Simulation summary

According to r2SCAN, Al1 Ru1 Ti1 (space group Amm2, No. 38) (+3% [001] uniaxial strain) has a longest distance from Ti to its first shell of neighbours of 3.205 Å and a mean transverse strain of -0.937 %.
At the WC level, rhombohedral perovskite KNbO3 shows a mean electron mass of 0.55 electron masses.